DFT results

amorphous In-Ga-Zn-O (In:Ga:Zn = 1:4:1), O atom (bonded to 1 In and 2 Ga; 3.28 Å from the defect) at an O vacancy (charge 0; the missing O was bonded to 2 Ga and 1 Zn; nearest metals Ga at 1.6 Å, Zn at 1.7 Å, Ga at 2.2 Å, Ga at 2.6 Å and In at 3.3 Å); LAK on r2SCAN geometries (remark: such values missed their lab check; a learned potential made the glass); quadrupole coupling C_Q of ¹⁷O: 4.05 MHz
amorphous In-Ga oxide (In:Ga = 1:5), O atom (bonded to 2 In and 2 Ga; 3.35 Å from the defect) at interstitial H (charge -1; as a hydroxyl; nearest metals Ga at 2.6 Å, Ga at 2.6 Å, Ga at 2.8 Å, Ga at 2.8 Å and In at 3.0 Å); r2SCAN meta-GGA (remark: such values missed their lab check; a learned potential made the glass; the structure isn't a minimum in HSE06; metals trap two of the electrons, and in HSE06 such forms are almost never as stable as charge +1; includes a lasting rearrangement of the glass); quadrupole coupling C_Q of ¹⁷O: 2.30 MHz; field-gradient asymmetry η: 0.42
amorphous oxide of In and Ga in the atomic ratio 1:1, O atom (of a hydroxyl; neighbours Ga at 2.10 Å (which has 5 O), In at 2.19 Å (6 O), In at 2.28 Å (6 O); H at 0.975 Å; 0.98 Å from the defect) at interstitial H (charge +1; as a hydroxyl; nearest metals In at 2.5 Å, Ga at 2.7 Å, In at 2.7 Å, In at 2.8 Å and Ga at 2.9 Å); r2SCAN meta-GGA (remark: such values missed their lab check; a learned potential made the glass); quadrupole coupling C_Q of ¹⁷O: -5.35 MHz; field-gradient asymmetry η: 0.61
amorphous In-Ga-Zn-O (In:Ga:Zn = 1:2:1), O atom (bonded to 1 In and 2 Ga at 1.85 to 2.22 Å), defect-free, quenched sample 7; HSE06 on r2SCAN geometries (remark: such values missed their lab check; a learned potential made the glass); quadrupole coupling C_Q of ¹⁷O: 5.78 MHz
amorphous In-Ga-Zn-O (In:Ga:Zn = 2:1:2), O atom (bonded to 1 In, 1 Ga and 1 Zn; 3.33 Å from the defect) at an O vacancy (charge 0; the missing O was bonded to 1 In and 3 Zn; nearest metals Zn at 1.5 Å, In at 1.9 Å, Zn at 2.3 Å, Zn at 2.5 Å and Zn at 3.7 Å); LAK on r2SCAN geometries (remark: such values missed their lab check; a learned potential made the glass); quadrupole coupling C_Q of ¹⁷O: 4.98 MHz
amorphous In-Ga-Zn oxide (In:Ga:Zn = 3:2:1), O atom (bonded to 1 In and 2 Ga; 3.12 Å from the defect) at interstitial H (charge +1; as a hydroxyl; nearest metals Ga at 2.5 Å, In at 2.7 Å, Zn at 2.8 Å, Ga at 3.1 Å and In at 3.1 Å); LAK on r2SCAN geometries (remark: such values missed their lab check; a learned potential made the glass; includes a lasting rearrangement of the glass); quadrupole coupling C_Q of ¹⁷O: 3.57 MHz
amorphous In-Ga-Zn-O (In:Ga:Zn = 5:1:3), O atom (bonded to 2 In and 1 Zn at 2.07 to 2.15 Å), defect-free, quenched sample 5; r2SCAN meta-GGA (remark: such values missed their lab check; a learned potential made the glass); quadrupole coupling C_Q of ¹⁷O: 3.39 MHz; field-gradient asymmetry η: 0.58
amorphous oxide of Ga and Zn in the atomic ratio 5:1, O atom (bonded to 3 Ga; 2.50 Å from the defect) at an O vacancy (charge +2; the missing O was bonded to 3 Ga; nearest metals Ga at 1.9 Å, Ga at 2.2 Å, Ga at 2.3 Å, Ga at 3.0 Å and Ga at 3.5 Å); LAK on r2SCAN geometries (remark: such values missed their lab check; a learned potential made the glass); quadrupole coupling C_Q of ¹⁷O: 4.09 MHz